compound & symmetry & method & remark & result \\
\hline
ordered Cd0.4Zn0.6Te & #160 & PET-OMAD-S (machine-learned potential) & without LO-TO splitting & highest-frequency Γ mode without LO–TO splitting 194 cm⁻¹ \\
Cd2Zn2STeSe2 & Amm2 & PET-MAD-S 1.6 (machine-learned potential) & - & volume 26.2 Å³/atom \\